## α-quartz SiO2 (#154), chromium-on-silicon substitution
r2SCAN results
Q_Bader(Cr), q = +2: 2.30 e
Q_Bader(Cr), q = +1: 2.21 e
Q_Bader(Cr), q = 0: 2.10 e
Q_Bader(Cr), q = -1: 1.89 e
Q_Bader(Cr), q = -2: 1.47 e

## substitutional Mo (on Si) at the (011) twin interface in Strukturbericht C54 TiSi2, solute density 0.88 per nm², axis labels chosen so that a < b < c
PBEsol results
remark: not checked against measurements
energy of segregation from the same kind of site in bulk TiSi2 to the most stable site (negative if bound): -0.36 eV